| Compound | Space group | Case | Method | Mean bond length at the Ta site for 10-fold coordination [Å] |
|---|---|---|---|---|
| TiTaSi4 | F222, no. 22 | 1/1 SL | r²SCAN | 2.693 |